Simulation summary

[HSE06 (partly with r2SCAN force constants) + T-matrix and Boltzmann transport] 4H-carborundum, Ni interstitial (Ni_i), 4H polytype, neutral, 1e20 defects/cm³, averaged over directions (remark: the same calculation in r2SCAN missed its lab check; from a small supercell, whose images affect the defect strongly): 300 K lattice thermal conductivity with phonon MFPs boundary-limited to 20 nm = 27.3 W/mK, 300 K lattice thermal conductivity with phonon MFPs boundary-limited to 100 nm = 61.5 W/mK, 300 K lattice thermal conductivity with phonon MFPs boundary-limited to 1000 nm = 106 W/mK
[ωB97X-D3(BJ)] the gas-phase reaction MoOCl4 + Si(NH2)(OSiH3)3 → Mo(OSi(OSiH3)3)(NH2)Cl4, second reactant: a molecular model of an amino group on oxide; surface modeled: silicon oxynitride: internuclear distance R(Si-N) of the ruptured bond in the reaction product = 3.45 Å, Mayer bond order between the formerly bonded Si and N atoms in the product = 0.00, newly formed Mo–N bond distance in the product = 1.91 Å, Mo–N Mayer bond order in the product (new bond) = 1.41, newly formed Si–O bond distance in the product = 1.68 Å, Si–O Mayer bond order in the product (new bond) = 0.91
[transition-state theory on optB88-vdW//r2SCAN+rVV10] OH-terminated amorphous Al2O3 (7.2 OH nm⁻²), reaction CHO2* + H2 → HCOOH + H* at a full inhibitor layer of HCOOH (bound by HCOOH + OH* → CHO2* + H2O; 4.5 per nm²), 1.11 nm² cell, gas at 10 Pa (remark: r2SCAN+rVV10 missed its lab check on layers' densities and losses; one patch of a glass that a learned potential made; the loss may only thin the layer; the slab has a lower form): log₁₀ of the net reaction rate per surface site (s⁻¹) at 150 °C, side reactions ignored = -19.8, log₁₀ of the net reaction rate per surface site (s⁻¹) at 250 °C, side reactions ignored = -14.6, log₁₀ of the net reaction rate per surface site (s⁻¹) at 350 °C, side reactions ignored = -11.0, log₁₀ of the net reaction rate per surface site (s⁻¹) at 450 °C, side reactions ignored = -8.5
[r2SCAN+rVV10] hydrogenated amorphous silicon nitride (a-SiN:H, 20 at.% H, Si44N62H26 supercell), reaction Si-H + H2 → Si-H + H2 of one molecule with one Si-H bond, lowest found in a search over such bonds (remark: this method missed its lab check on reaction energies; the glass is a bond-switching model; an exchange, so it measures only a rearrangement of the glass): E(reacted glass) + E(gas-phase by-product) − E(pristine glass) − E(gas-phase reactant) = 0.00 eV
[DFT (r2SCAN)] In-Ga-Zn oxide (amorphous, 1:2:1 metal atomic ratio), O atom (bonded to 3 In and 1 Zn; 3.26 Å from the defect) at an O vacancy (charge 0; the missing O was bonded to 1 In, 2 Ga and 1 Zn; nearest metals Ga at 1.6 Å, In at 1.7 Å, Ga at 2.5 Å, Zn at 2.6 Å and In at 3.8 Å) (remark: not checked against measurements; a learned potential made the glass; with the core hole its sign may differ): O 1s binding energy shift in the initial-state approximation, relative to the O mean in the pristine film = -0.50 eV, defect-induced initial-state shift in the O 1s binding energy of the same atom = -0.16 eV
[CCSD(T)//ωB97X-D3(BJ)] gaseous N2H, name: diazenyl radical (remark: not checked against measurements; the neutral has a lower form): vertical ionisation energy (VIE) = 9.13 eV, adiabatic electron affinity (anion is a weakly bound complex of fragments) = 1.17 eV
[ωB97M-V//ωB97X-D3(BJ)] CF3CHF⁻(g) → CF3CH(g) + F⁻(g), parent molecule: 1,2,2,2-tetrafluoroethyl radical (remark: not checked against measurements): energy change on dissociation at 0 K = 3.40 eV
[transition-state theory on ωB97M-V//PBE0-D3(BJ)] the gas-phase reaction TiBr4 + HF → TiFBr3 + HBr (remark: not checked against measurements; the barrier from the reactants' complex may be much higher): log10 of the pseudo-first-order rate coefficient (s⁻¹) at 200 °C under 100 Pa of the co-reactant = -0.5, log10 of the pseudo-first-order rate coefficient (s⁻¹) at 300 °C under 100 Pa of the co-reactant = 0.3, log10 of the pseudo-first-order rate coefficient (s⁻¹) at 400 °C under 100 Pa of the co-reactant = 0.8
[PBEsol ΔSCF on r2SCAN+rVV10 geometries] bare RuAl(110), surface Al atom (bonded to 6 Ru and 4 Al, and to Cl of the adsorbate; 0.1 Å below the adsorbate-free surface's top heavy atom; one of 3 alike) beside reacted Si2Cl6 (split into Cl3Si2 (on Ru) and 3 × Cl (on Al and Ru)), coverage 1.00 per nm² (remark: its lab check passed, but had no case like this; its calibration, in a metal, may not carry over; other products may be lower): Al 2p3/2 core-level binding energy relative to EF (calibrated against one experimental peak) = 72.27 eV
[DFT (r2SCAN)] excess oxygen atom in a-Ru72B28, mean over cells (remark: not checked against measurements; leaves out a cell with no converged saddle; a learned potential made the glass): zero-point correction to the activation energy of permeation (from triplet O2 gas) = 0.02 eV, zero-point correction to the activation energy of diffusion = -0.02 eV
[RPBE//rev-vdW-DF2] H transfer from HCOOH* to Me-amd* to form HMe-amd* and HCOO* on Ir(111), HMe-amd: N,N'-dimethylacetamidine, Me-amd: N,N'-dimethylacetamidinate (remark: not checked against measurements): reaction energy E_rxn, non-interacting separate adsorbates = 0.02 eV
[r2SCAN-D4//ωB97X-D3(BJ)] gas-phase DEA reaction SnCl2I2 + e⁻ → SnClI2 + Cl⁻ (remark: not checked against measurements): Eth (thermochemical, 0 K) = -0.23 eV
[DFT (r2SCAN)] InGaZnO4 in a low-density amorphous state at 5.24 g/cm³, In atom (bonded to 4 O at 2.02 to 2.09 Å), defect-free, quenched sample 7 (remark: such values missed their lab check, which had only other elements; a learned potential made the glass): ¹¹⁵In NQCC (C_Q) = 278 MHz, quadrupolar asymmetry parameter ηQ = 0.84
[DFT (r2SCAN)] In-Ga-Zn oxide (amorphous, 2:1:2 metal atomic ratio), O atom (bonded to 3 In and 1 Ga at 2.08 to 2.25 Å), defect-free, quenched sample 2 (remark: such values missed their lab check; a learned potential made the glass): ¹⁷O quadrupolar coupling constant C_Q = 2.61 MHz, quadrupolar asymmetry parameter ηQ = 0.28
[PBE0-D3(BJ)] gas-phase reaction InCl2(OMe) → InCl2 + OMe: r(In-O), leaving ligand, reactant geometry = 1.957 Å, cumulative Wiberg-Mayer bond order of the leaving ligand to the remaining fragment = 0.80, relaxed force constant of the bond that breaks = 317 N/m, net charge on the dissociating ligand in the undissociated reactant from Bader analysis = -0.58 e, vertical electronic dissociation energy (unrelaxed fragments) = 280 kJ/mol
[RPBE//rev-vdW-DF2] adsorbed Al(Me-amd)I2 on Al3Sc(111) with Al/Sc termination, Me-amd: N,N'-dimethylacetamidinate (remark: the same calculation in rev-vdW-DF2 missed its lab check; an adsorbate has partly split; some starts fell apart, so it may be short-lived): adsorption energy, with more negative values meaning stronger binding = -0.31 eV, formation energy w.r.t. Al(s) + CH4(g) + NH3(g) + HI(g) + H2(g) = 1.90 eV
[transition-state theory on optB88-vdW//r2SCAN+rVV10] bare Mo(110), tricarbonyl(cycloheptatriene)molybdenum adsorbed on a full inhibitor layer of ethanol (bound by EtOH → C2H5O* + ½ H2; 5.9 per nm²), less one molecule per cell,, 1.54 nm² cell, gas at 10 Pa (remark: not checked against measurements; it binds more strongly between the inhibitors; the reference layer relaxed to a lower form; with estimated vibrations): lg θeq for molecular adsorption at 250 °C, with no reactions considered = -8.0
[ωB97M-V/SMD//B3LYP-D4] the intermediate in the aqueous oxidation of the Ge-Ge bond of GeH2(OH)-GeH3 (a cluster model of germanium) by H2O2, 3 further explicit waters, etchant at 1 mol/L, multistep oxidation; at this point: adduct: Wiberg bond index of the Ge–Ge bond to the leaving group = 0.95, partial charge on the central Ge from IAO population analysis = 0.68 e, IAO atomic charge on the departing Ge atom = 0.22 e
[DFT (LDA)] a 3-layer stack of MoS2 in AbA BcB AbA stacking, sites lettered from the bottom, anions in capitals (remark: not checked against measurements): theoretical electronic band gap = 0.94 eV
[rev-vdW-DF2//r2SCAN+rVV10] OH-terminated amorphous SiO2 (4.1 OH nm⁻²), reaction O-[C8H11O2Si]* + HfCp(NMe2)3 → O-Hf(C5H5)(NMe2)2* + [C8H11O2Si]NMe2 (HfCp(NMe2)3 = (cyclopentadienyl)tris(dimethylamido)hafnium) at a full inhibitor layer of trimethoxy(phenyl)silane (bound by SiPh(OMe)3 + H* → SiC8H11O2* + CH4O; 2.1 per nm²), 1.45 nm² cell (remark: not checked against measurements; one patch of a glass that a learned potential made; the slab has a lower form): TS energy relative to separated reactants = 1.87 eV, activation energy Ea referenced to the adsorbed state = 2.55 eV, ΔEr for forming the adsorbed products from the non-interacting reactants = 1.15 eV, reaction energy to the fully separated products, referenced to the separated reactants = -0.13 eV
[ωB97X-D3(BJ)] gaseous MoSCl2, name: dichlorosulfidomolybdenum: charge on the Mo atom from Hirshfeld population analysis (HPA) = 0.56 e, charge on the S atom from Hirshfeld population analysis (HPA) = -0.15 e, Hirshfeld charge on each Cl atom = -0.20 e, unpaired spin population on molybdenum from Hirshfeld analysis = 1.96, unpaired spin population on sulfur from Hirshfeld analysis = -0.16, Hirshfeld atomic spin population of each Cl = 0.10
[DFT (LDA)] germanium-alloyed rutile TiO2 containing 1 Ge in place of Ti per 8 formula units, (101) film clamped to the lattice of RuO2, space group P-1 (remark: not checked against measurements): strain energy referenced to the fully relaxed, stress-free cell = 8.8 meV per formula unit, average in-plane normal stress (positive in tension) = -3.7 GPa, basal-parameter misfit strain imposed on the film plane (+ tensile, − compressive) = -2.26 %, in-plane strain ε∥ applied via c (> 0 for tension) = 5.53 %
[harmonic transition-state theory on r2SCAN+rVV10//rev-vdW-DF2] the reaction Al(CH3CH(CH2)CH3)2(iPr-amd)* → Al(CH3CH(CH2)CH3)2* + iPr-amd* on Al/Ni-terminated NiAl(110), iPr-amd: N,N'-diisopropylacetamidinate (remark: the same calculation in rev-vdW-DF2 missed its lab check on barriers; a much lower path may exist; only an estimate, as no saddle converged): log10 of the forward rate coefficient in s⁻¹ at 200 °C = -4.0, log10 of the forward rate coefficient in s⁻¹ at 300 °C = -1.4, log10 of the forward rate coefficient in s⁻¹ at 400 °C = 0.5, log10 of the reverse rate coefficient in s⁻¹ per surface site at 300 °C, for unit coverages of the reacting species = -5.1, log10 of the probability of reaction per surface impingement from the gas at 300 °C = -10.4
[DFT (r2SCAN)] amorphous In-Zn-O with In:Zn = 5:1, O atom (bonded to 3 In at 2.10 to 2.17 Å), defect-free, quenched sample 2 (remark: such values missed their lab check; a learned potential made the glass): ¹⁷O quadrupolar coupling constant C_Q = 6.03 MHz, quadrupolar asymmetry parameter ηQ = 0.08
[DFT-PBEsol] Ta_3 on tetragonal W2N (β-Mo2N type), clean (001) surface, lowest flat-lying form (remark: the surface is metastable, as it has a lower form): closest Ta···Ta contact within the cluster = 2.73 Å, shortest interatomic distance to N in the surface = 1.99 Å, overall charge state of the cluster from Bader charge analysis = 1.02 e, total Hirshfeld spin moment of the cluster = 0.0 μB, adhesion energy of the cluster to the support, without cluster relaxation energy (positive = attractive) = 16.09 eV
[rev-vdW-DF2] R-stacked bilayer of trigonal prismatic WSe2 with the top-layer anions directly above the bottom-layer metal atoms, under a vertical pressure of 4 GPa, sites lettered from the bottom, anions in capitals (remark: not checked against measurements): theoretical electronic band gap = 1.09 eV
[rev-vdW-DF2] CH3CH2CHC adsorbed on Si-terminated TiSi(210) (axes b < c < a) (remark: this method missed its lab check): formation energy with CH4(g) and H2(g) as reference states = 3.24 eV
[ωB97M-V//ωB97X-D3(BJ)] NH3⁺ + GaH + 2e⁻ fragmentation channel of gas-phase GaH(NH3) under electron impact (remark: not checked against measurements): Eth (thermochemical, 0 K) = 10.49 eV
[r2SCAN-D4//ωB97X-D3(BJ)] gas-phase DEA channel W(CO)3 + e⁻ → W(CO)2⁻ + CO (remark: not checked against measurements): Eth (thermochemical, 0 K) = 1.40 eV
[DFT (r2SCAN)] Mo substituting for Si at the coincidence interface of tetragonal MoSi2(110) with Ti(0001), one antisite atom per 0.71 nm², matched at 4:9 surface cells, rotated by 0.1°, Ti strained by 2.8% and 2.5% (remark: not checked against measurements; an idealized interface, with no sites tried inside the Ti; a lower, rearranged form isn't counted): minimum segregation energy over all sites, relative to a substitutional site in bulk MoSi2 (negative if bound) = -2.23 eV
[HSE06 on r2SCAN geometries] amorphous In-Ga-Zn oxide (In:Ga:Zn = 2:1:1), O atom (bonded to 3 In at 2.05 to 2.20 Å), defect-free, quenched sample 1 (remark: such values missed their lab check; a learned potential made the glass; the sign means little, as η is near 1): ¹⁷O quadrupolar coupling constant C_Q = -4.18 MHz
[HSE06 on r2SCAN geometries] amorphous In-Ga-Zn oxide (In:Ga:Zn = 1:3:6), O atom (bonded to 1 In, 1 Ga and 1 Zn; 2.92 Å from the defect) at an O vacancy (charge 0; the missing O was bonded to 2 Ga and 2 Zn; nearest metals Ga at 1.4 Å, Ga at 1.6 Å, Zn at 2.1 Å, Zn at 2.5 Å and Zn at 3.3 Å) (remark: such values missed their lab check; a learned potential made the glass): ¹⁷O quadrupolar coupling constant C_Q = -5.22 MHz